Calculated properties

cubic rocksalt (B1) GaN with 4.17% antimony substitution on the cation sublattice, cell and ions relaxed to zero stress, single Ga₄₆Sb₂N₄₈ SQS cell; r2SCAN+rVV10 (remark: an electronic state is unsure); average AIM (Bader) charge of Ga: 1.73 e; average AIM (Bader) charge of Sb: 1.98 e; average AIM (Bader) charge of N: -1.74 e
wurtzite GaN with Lu on 16.7% of the cation sites, (0001) film at -2% biaxial strain, one quasi-random Ga40Lu8N48 cell; r2SCAN+rVV10; average AIM (Bader) charge of Ga: 1.65 e; average AIM (Bader) charge of Lu: 1.94 e; average AIM (Bader) charge of N: -1.70 e
zinc blende GaN doped with 16.7% Lu on the cation sites, cell and ions relaxed to zero stress, single Ga₄₀Lu₈N₄₈ SQS cell; r2SCAN+rVV10; average AIM (Bader) charge of Ga: 1.63 e; average AIM (Bader) charge of Lu: 1.93 e; average AIM (Bader) charge of N: -1.68 e
Zn-Si co-doped wurtzite GaN with 4.17% Zn and 4.17% Si on the cation sites, cell and ions relaxed to zero stress, single Ga₄₄Zn₂Si₂N₄₈ SQS cell; r2SCAN+rVV10; average AIM (Bader) charge of Ga: 1.67 e; average AIM (Bader) charge of Zn: 1.12 e; average AIM (Bader) charge of Si: 3.15 e; average AIM (Bader) charge of N: -1.71 e
wurtzite GaN with Mg on 16.7% of the cation sites and Si on 16.7% of the cation sites, stress-free, one quasi-random Ga32Mg8Si8N48 cell; r2SCAN+rVV10; average AIM (Bader) charge of Ga: 1.66 e; average AIM (Bader) charge of Mg: 1.70 e; average AIM (Bader) charge of Si: 3.14 e; average AIM (Bader) charge of N: -1.91 e
h-BN-like GaN with 16.7% Gd substitution on the cation sublattice, layers constrained to be planar, on a wurtzite-phase (0001) template at +2% epitaxial strain, single quasirandom Ga₄₀Gd₈N₄₈ supercell; r2SCAN+rVV10; average AIM (Bader) charge of Ga: 1.66 e; average AIM (Bader) charge of Gd: 1.90 e; average AIM (Bader) charge of N: -1.70 e
zinc blende Ga₀.₇₅Sc₀.₂₅N doped with 16.7% Gd on the cation sites, cell and ions relaxed to zero stress, single Ga₂₈Sc₁₂Gd₈N₄₈ SQS cell; r2SCAN+rVV10; average AIM (Bader) charge of Ga: 1.60 e; average AIM (Bader) charge of Sc: 1.87 e; average AIM (Bader) charge of Gd: 1.85 e; average AIM (Bader) charge of N: -1.71 e
cubic rocksalt (B1) GaN with 4.17% boron substitution on the cation sublattice, cell and ions relaxed to zero stress, single Ga₄₆B₂N₄₈ SQS cell; r2SCAN+rVV10; average AIM (Bader) charge of Ga: 1.75 e; average AIM (Bader) charge of B: 2.25 e; average AIM (Bader) charge of N: -1.77 e
cubic rocksalt (B1) GaN with 33.3% lutetium substitution on the cation sublattice, cell and ions relaxed to zero stress, single Ga₃₂Lu₁₆N₄₈ SQS cell; r2SCAN+rVV10; average AIM (Bader) charge of Ga: 1.64 e; average AIM (Bader) charge of Lu: 1.99 e; average AIM (Bader) charge of N: -1.76 e
polar orthorhombic (Pca21) Hf0.5Zr0.5O2 with Ga on 6.25% of the cation sites and compensating vacancies on 1.56% of the O sites, (001) film at -1% biaxial strain, one quasi-random Hf15Zr15Ga2O63 cell; r2SCAN+rVV10; average AIM (Bader) charge of Ga: 2.01 e; average AIM (Bader) charge of Hf: 2.73 e; average AIM (Bader) charge of Zr: 2.68 e; average AIM (Bader) charge of O: -1.35 e
h-BN-like GaN with 16.7% Y substitution on the cation sublattice, layers constrained to be planar, on a wurtzite-phase (0001) template at -3% epitaxial strain, single quasirandom Ga₄₀Y₈N₄₈ supercell; r2SCAN+rVV10; average AIM (Bader) charge of Ga: 1.61 e; average AIM (Bader) charge of Y: 2.03 e; average AIM (Bader) charge of N: -1.68 e
GaN (wurtzite), Sc content 25% of cation sites, cell and ions relaxed to zero stress, single Ga₃₆Sc₁₂N₄₈ SQS cell; r2SCAN+rVV10; average AIM (Bader) charge of Ga: 1.65 e; average AIM (Bader) charge of Sc: 1.89 e; average AIM (Bader) charge of N: -1.71 e
polar orthorhombic (Pca21) ZrO₂ with Ga on 3.12% of the cation sites and Nb on 3.12% of the cation sites, cell and ions relaxed to zero stress, single Zr₃₀GaNbO₆₄ SQS cell; r2SCAN+rVV10; average AIM (Bader) charge of Ga: 2.01 e; average AIM (Bader) charge of Zr: 2.69 e; average AIM (Bader) charge of Nb: 2.88 e; average AIM (Bader) charge of O: -1.34 e
GaN in the wurtzite structure, (0001) film, biaxial in-plane strain of +1%; r2SCAN+rVV10; average AIM (Bader) charge of Ga: 1.67 e; average AIM (Bader) charge of N: -1.67 e